Q: What does DFT (PBEsol) give for a neutral vacant silicon site (next to 4 C) in C3Ge3Si4Sn2 (Pmm2, #25) (24-atom cell, from the pure elements) (remark: doubtful: the cell, or its vacuum, may be too small for this result)?
A: The defect formation enthalpy ΔHf is 4.1 eV.

Q: What does DFT (PBEsol) give for the (110) surface plane of MoSi2-type AlCr2 (6.2 Å film) (remark: doubtful)?
A: The WF is 4.9 eV.

Task: estimate the r2SCAN+rVV10 result for Cd3Sc (P6_3/mmc, #194).
Answer: N(E) within ~0.2 eV of EF 0.553 states/eV per atom

Q: What does DFT (PBE) give for the (110) surface plane of tetragonal AgInSe2 (6.6 Å film)?
A: The conduction band minimum below the vacuum level is 4.3 eV.

Measurements on bulk HgI2 (tetragonal, P42/nmc) find a band gap of 2.15 eV.
Task: estimate the DFT-LDA result for an atomically thin sheet of α-HgI2 (P4_2/nmc, #137) (3 layers).
Answer: calculated direct band gap 1.274 eV

Task: estimate the DFT (PBEsol) result for the (110) surface plane of Pt2Mo-type Ni2V (10.3 Å film).
Answer: WF 5.0 eV

Task: estimate the DFT (PBE) result for AlAsMn2 (P2_1, #4).
Answer: a 4.712 Å, cell length b 4.729 Å, length of lattice vector c 4.811 Å and lattice parameter β (conventional cell) 93.13 °

Task: estimate the Tersoff (force field) result for 3C-CSi (F-43m, #216).
Answer: maximum zone-centre vibrational frequency of the computational cell 989.7 cm-1 and ΔE_mix vs. Fd-3m C and Fd-3m Si -164.6 meV/atom

Q: What does AM05 give for HgPb2S4Sn (P2/m, #10)?
A: The N(E) within ~0.4 eV of EF is 0.173 states/eV per atom.

Task: estimate the DFT (PBE) result for the (100) surface plane of Ga5P4Sb (Imm2, #44) (8.0 Å film).
Answer: conduction band minimum below the vacuum level 4.0 eV

Q: What does DFT (PBEsol) give for the (100) surface of AlB2N2P (Imm2) (5.1 Å film)?
A: The γ_surf is 1.5 J/m².

Q: What does DFT (PBEsol) give for Cd2Mg4O7Zn (Cm, #8) (remark: doubtful: it includes the strain energy of another functional's geometry)?
A: The formation energy referenced to the C2/m phases of Mg4Zn3O7 and Mg4Cd3O7 is 17.67 meV/atom.